HSE06 on r²SCAN geometries gives an O atom (bonded to 1 In and 2 Ga; 3.74 Å from the defect) at interstitial H (charge +1; as a hydroxyl; nearest metals Zn at 2.2 Å, Zn at 2.4 Å, In at 2.5 Å, Ga at 2.7 Å and Ga at 2.8 Å) in amorphous InGaZnO4 (remark: such values missed their lab check; a learned potential made the glass) an oxygen-17 quadrupolar coupling C_Q of 4.61 MHz.

HSE06 on r²SCAN geometries predicts that an O atom (bonded to 4 In; 2.63 Å from the defect) at an O vacancy (charge 0; the missing O was bonded to 3 In and 1 Zn; nearest metals In at 1.7 Å, In at 2.1 Å, Zn at 2.4 Å, In at 2.7 Å and Zn at 3.1 Å) in non-crystalline In–Ga–Zn oxide with [In]:[Ga]:[Zn] = 4:2:3 (remark: such values missed their lab check; a learned potential made the glass; it may ionize in a larger cell) has an oxygen-17 quadrupolar coupling C_Q of -4.22 MHz.

r²SCAN predicts that an O atom (bonded to 1 In, 1 Ga and 1 Zn; 2.59 Å from the defect) at interstitial H (charge -1; as H on metal; nearest metals Ga at 1.8 Å, In at 2.0 Å, Zn at 2.5 Å, In at 3.1 Å and Ga at 3.2 Å) in amorphous In-Ga-Zn oxide (In:Ga:Zn = 2:1:1) (remark: such values missed their lab check; a learned potential made the glass; usually not the lowest form at this charge) has an oxygen-17 quadrupolar coupling C_Q of 4.24 MHz and a η<sub>Q</sub> of 0.28.